Calculations on an O atom (bonded to 2 In and 2 Zn; 1.84 Å from the defect) at an O vacancy holding two H (charge +2; as one H on metal and a hydroxyl; the missing O was bonded to 2 In and 1 Zn; nearest metals Zn at 1.8 Å, In at 2.2 Å, In at 2.5 Å, In at 3.4 Å and In at 3.4 Å) in amorphous In-Zn-O with In:Zn = 5:1 with HSE06 on r2SCAN geometries (remark: such values missed their lab check; a learned potential made the glass) yield an electric quadrupole coupling constant C_Q of the O-17 nucleus of 3.37 MHz.

With HSE06 on r2SCAN geometries, we obtain for an O atom (bonded to 3 In and 1 Ga at 1.98 to 2.29 Å) in amorphous In-Ga-Zn oxide (In:Ga:Zn = 3:2:1) (defect-free, quenched sample 3) (remark: such values missed their lab check; a learned potential made the glass) an electric quadrupole coupling constant C_Q of the O-17 nucleus of 3.30 MHz.

Calculations on an O atom (bonded to 1 Ga and 2 Zn at 1.82 to 1.94 Å) in amorphous Ga-Zn-O with Ga:Zn = 1:2 (defect-free, quenched sample 6) with r2SCAN (remark: such values missed their lab check; a learned potential made the glass) yield an electric quadrupole coupling constant C_Q of the O-17 nucleus of 4.69 MHz and a quadrupolar asymmetry parameter η_Q of 0.71.

With r2SCAN, we obtain for an O atom (bonded to 2 In and 1 Zn at 1.98 to 2.11 Å) in amorphous In-Ga-Zn oxide (In:Ga:Zn = 2:3:1) (defect-free, quenched sample 8) (remark: such values missed their lab check; a learned potential made the glass; the sign means little, as η is near 1) an electric quadrupole coupling constant C_Q of the O-17 nucleus of 5.14 MHz and a quadrupolar asymmetry parameter η_Q of 0.94.

Calculations on an O atom (bonded to 3 Ga; 2.42 Å from the defect) at interstitial H (charge -1; as a hydroxyl; nearest metals Ga at 2.4 Å, In at 2.4 Å, Ga at 2.5 Å, Zn at 2.6 Å and Ga at 2.7 Å) in amorphous In-Ga-Zn-O (In:Ga:Zn = 1:4:1) with LAK on r2SCAN geometries (remark: such values missed their lab check; a learned potential made the glass; metals trap two of the electrons, and in HSE06 such forms are almost never as stable as charge +1) yield an electric quadrupole coupling constant C_Q of the O-17 nucleus of 4.88 MHz.

With HSE06 on r2SCAN geometries, we obtain for an O atom (bonded to 1 In and 3 Ga; 2.89 Å from the defect) at an O vacancy (charge 0; the missing O was bonded to 3 Ga; nearest metals Ga at 1.5 Å, Ga at 1.5 Å, Ga at 2.4 Å, Ga at 3.0 Å and Ga at 3.0 Å) in amorphous In-Ga-O with In:Ga = 1:2 (remark: such values missed their lab check; a learned potential made the glass) an electric quadrupole coupling constant C_Q of the O-17 nucleus of 3.82 MHz.

With r2SCAN, we obtain for an O atom (bonded to 1 Ga and 2 Zn; 3.54 Å from the defect) at interstitial H (charge -1; as a hydroxyl; nearest metals Ga at 2.4 Å, Ga at 2.6 Å, Zn at 2.7 Å, Ga at 2.8 Å and Ga at 2.8 Å) in amorphous Ga-Zn-O with Ga:Zn = 1:1 (remark: such values missed their lab check; a learned potential made the glass; metals trap two of the electrons) an electric quadrupole coupling constant C_Q of the O-17 nucleus of 5.10 MHz and a quadrupolar asymmetry parameter η_Q of 0.71.

With HSE06 on r2SCAN geometries, we obtain for an O atom (bonded to 1 In and 2 Ga; 3.57 Å from the defect) at an O vacancy holding two H (charge 0; as two H on metals; the missing O was bonded to 2 In and 1 Ga; nearest metals Ga at 1.7 Å, In at 2.2 Å, In at 2.2 Å, In at 3.6 Å and Ga at 3.7 Å) in amorphous In-Ga-O with In:Ga = 1:1 (remark: such values missed their lab check; a learned potential made the glass) an electric quadrupole coupling constant C_Q of the O-17 nucleus of 5.38 MHz.

Calculations on an O atom (bonded to 2 In, 1 Ga and 1 Zn; 3.72 Å from the defect) at interstitial H (charge -1; as a hydroxyl; nearest metals In at 2.5 Å, In at 2.5 Å, Zn at 2.9 Å, In at 2.9 Å and Zn at 3.0 Å) in amorphous In-Ga-Zn-O (In:Ga:Zn = 2:1:3) with HSE06 on r2SCAN geometries (remark: such values missed their lab check; a learned potential made the glass; metals trap two of the electrons, and in HSE06 such forms are almost never as stable as charge +1; includes a lasting rearrangement of the glass) yield an electric quadrupole coupling constant C_Q of the O-17 nucleus of -2.43 MHz.

With HSE06 on r2SCAN geometries, we obtain for an O atom (bonded to 2 Ga and 1 Zn; 2.82 Å from the defect) at an O vacancy holding two H (charge +2; as one H on metal and a hydroxyl; the missing O was bonded to 2 Ga and 1 Zn; nearest metals Ga at 1.6 Å, Zn at 2.7 Å, Ga at 2.8 Å, Ga at 2.8 Å and Ga at 3.1 Å) in amorphous In-Ga-Zn oxide (In:Ga:Zn = 1:2:1) (remark: such values missed their lab check; a learned potential made the glass) an electric quadrupole coupling constant C_Q of the O-17 nucleus of 6.09 MHz.

Calculations on an O atom (bonded to 3 Ga; 3.60 Å from the defect) at interstitial H (charge -1; as a hydroxyl; nearest metals Ga at 2.5 Å, In at 2.7 Å, Ga at 2.7 Å, Ga at 2.9 Å and Ga at 2.9 Å) in amorphous In-Ga-O with In:Ga = 1:5 with LAK on r2SCAN geometries (remark: such values missed their lab check; a learned potential made the glass; metals trap two of the electrons, and in HSE06 such forms are almost never as stable as charge +1) yield an electric quadrupole coupling constant C_Q of the O-17 nucleus of 5.69 MHz.

Calculations on an O atom (bonded to 2 Ga and 1 Zn at 1.85 to 1.93 Å) in amorphous Ga-Zn oxide (Ga:Zn = 2:1) (defect-free, quenched sample 8) with r2SCAN (remark: such values missed their lab check; a learned potential made the glass) yield an electric quadrupole coupling constant C_Q of the O-17 nucleus of 5.38 MHz and a quadrupolar asymmetry parameter η_Q of 0.62.

With r2SCAN, we obtain for an O atom (bonded to 2 In and 2 Zn; 3.70 Å from the defect) at interstitial H (charge -1; as a hydroxyl; nearest metals Zn at 2.3 Å, In at 2.5 Å, Zn at 2.5 Å, Zn at 2.7 Å and In at 3.0 Å) in amorphous In-Zn-O with In:Zn = 1:1 (remark: such values missed their lab check; a learned potential made the glass; it may ionize in a larger cell; metals trap two of the electrons, and in HSE06 such forms are almost never as stable as charge +1; includes a lasting rearrangement of the glass) an electric quadrupole coupling constant C_Q of the O-17 nucleus of 2.42 MHz and a quadrupolar asymmetry parameter η_Q of 0.52.

Calculations on an O atom (bonded to 1 In, 1 Ga and 1 Zn; 3.46 Å from the defect) at interstitial H (charge -1; as a hydroxyl; nearest metals Zn at 2.3 Å, Zn at 2.3 Å, Zn at 2.6 Å, Zn at 2.7 Å and In at 2.8 Å) in amorphous In-Ga-Zn oxide (In:Ga:Zn = 1:3:6) with r2SCAN (remark: such values missed their lab check; a learned potential made the glass; metals trap two of the electrons, and in HSE06 such forms are almost never as stable as charge +1) yield an electric quadrupole coupling constant C_Q of the O-17 nucleus of 4.65 MHz and a quadrupolar asymmetry parameter η_Q of 0.30.

Calculations on an O atom (bonded to 2 In and 1 Ga; 3.19 Å from the defect) at an O vacancy holding two H (charge +2; as one H on metal and a hydroxyl; the missing O was bonded to 2 In and 2 Ga; nearest metals Ga at 1.9 Å, In at 2.2 Å, In at 2.3 Å, Ga at 3.3 Å and Ga at 3.5 Å) in amorphous In-Ga oxide (In:Ga = 2:1) with LAK on r2SCAN geometries (remark: such values missed their lab check; a learned potential made the glass) yield an electric quadrupole coupling constant C_Q of the O-17 nucleus of 3.56 MHz.

With LAK on r2SCAN geometries, we obtain for an O atom (bonded to 4 In; 3.02 Å from the defect) at an O vacancy (charge +2; the missing O was bonded to 3 In and 1 Zn; nearest metals In at 2.3 Å, In at 2.3 Å, In at 2.6 Å, Zn at 2.7 Å and In at 3.3 Å) in amorphous In-Zn-O with In:Zn = 2:1 (remark: such values missed their lab check; a learned potential made the glass; includes a lasting rearrangement of the glass) an electric quadrupole coupling constant C_Q of the O-17 nucleus of 3.41 MHz.

With LAK on r2SCAN geometries, we obtain for an O atom (bonded to 1 Ga and 2 Zn; 2.58 Å from the defect) at an O vacancy holding one H (charge -1; as H on metal; the missing O was bonded to 1 Ga and 3 Zn; nearest metals Ga at 1.6 Å, Zn at 1.7 Å, Zn at 2.1 Å, Zn at 2.2 Å and Zn at 3.0 Å) in amorphous Ga-Zn-O with Ga:Zn = 1:5 (remark: such values missed their lab check; a learned potential made the glass; it may ionize in a larger cell; metals trap two of the electrons, and in HSE06 such forms are almost never as stable as charge +1) an electric quadrupole coupling constant C_Q of the O-17 nucleus of 4.61 MHz.

With HSE06 on r2SCAN geometries, we obtain for an O atom (bonded to 2 In and 1 Ga; 3.33 Å from the defect) at interstitial H (charge -1; as H on metal; nearest metals Ga at 1.6 Å, In at 2.8 Å, In at 3.1 Å, In at 3.3 Å and Ga at 3.3 Å) in amorphous In-Ga-Zn oxide (In:Ga:Zn = 4:1:1) (remark: such values missed their lab check; a learned potential made the glass; usually not the lowest form at this charge) an electric quadrupole coupling constant C_Q of the O-17 nucleus of 4.36 MHz.

With HSE06 on r2SCAN geometries, we obtain for an O atom (bonded to 2 Ga at 1.79 to 1.83 Å) in amorphous Ga-Zn-O with Ga:Zn = 5:1 (defect-free, quenched sample 5) (remark: such values missed their lab check; a learned potential made the glass) an electric quadrupole coupling constant C_Q of the O-17 nucleus of -5.09 MHz.

With r2SCAN, we obtain for an O atom (bonded to 3 Ga at 1.81 to 1.97 Å) (the lower in coupling of 2 such) in amorphous Ga₂O₃ (a-Ga₂O₃) (defect-free, quenched sample 7) (remark: such values missed their lab check; a learned potential made the glass) an electric quadrupole coupling constant C_Q of the O-17 nucleus of 4.54 MHz and a quadrupolar asymmetry parameter η_Q of 0.44.